First-principles data

crystal & space group & functional & color coordinate L* & CIELAB a* & colour coordinate b* & chroma C* \\
\hline
Cu2SrGeP & I4mm & r2SCAN & 69 & 3 & -2 & 3 \\
AgCuMg & P4/nmm & r2SCAN & 87 & 8 & 10 & 13 \\